| formula | space group | theory | formation energy [eV/atom] |
|---|---|---|---|
| CrMn | Pm-3m | PBE | 0.09 |
| Si2O(BO3)2 | C2 | r2SCAN | -2.77 |